First-principles data

We ran r2SCAN+rVV10 on triclinic ordered Mo₀.₅W₀.₅O₃ [P1̄] and found that its ΔE_mix vs. P21/m MoO₃ and P21/m WO₃ is 4.002 meV per atom.